{"formula": "omega-Zr", "sg": "P6/mmm", "case": "(0001) surface, 11.5 Å film", "lab value": "Zr (P63/mmc): work function 4.05 eV (thermionic)", "xc": "PBE", "electron work function [eV]": 3.33}
{"formula": "B₂FeNi(010) slab", "sg": "Amm2", "case": "7.0 Å film", "xc": "LDA", "electron work function [eV]": 5.13}
{"formula": "Al₄Co(001) slab", "sg": "I4/m", "case": "3.8 Å film", "xc": "LDA", "electron work function [eV]": 4.14}
{"formula": "GeSiTi(001) slab", "sg": "P2/c", "case": "8.6 Å film", "xc": "r2SCAN", "electron work function [eV]": 3.91}
{"formula": "β-MoSi2", "sg": "P6222", "case": "(0001) surface, 6.6 Å film", "lab value": "MoSi2 (I4/mmm): work function 4.73 eV", "xc": "PBEsol", "electron work function [eV]": 4.24}
{"formula": "HT-lithium cobalt dioxide(112̄0) slab", "case": "8.4 Å film", "lab value": "LiCoO2 (R-3m): work function 4.36 eV (p-type)", "xc": "optB86b-vdW", "electron work function [eV]": 4.56}
{"formula": "Nb₂C (niobium hemicarbide)", "sg": "P3̄m1", "case": "(101̄0) surface plane, 5.4 Å film", "xc": "PBE", "electron work function [eV]": 3.40}
{"formula": "PtAu", "sg": "P-6m2", "case": "(11-20) surface, 8.3 Å film", "xc": "PBEsol", "electron work function [eV]": 5.29}
{"formula": "CuO", "sg": "P42/mmc", "case": "(101) surface, 7.7 Å film", "lab value": "CuO (tenorite, C2/c): work function 5.3 eV", "xc": "revPBE+D3(BJ)", "electron work function [eV]": 5.36}
{"formula": "E-phase NiSiTi(001) slab", "case": "10.5 Å film", "xc": "PBEsol", "electron work function [eV]": 3.67}
{"formula": "TiTaSi4", "sg": "Amm2", "case": "(010) surface, 5.3 Å film", "xc": "PBEsol", "electron work function [eV]": 4.69}
{"formula": "delta-tungsten mononitride(112̄0) slab", "case": "7.1 Å film", "lab value": "WN (phase not stated): work function 5 eV (capacitor top electrode material)", "xc": "PBE", "electron work function [eV]": 4.51}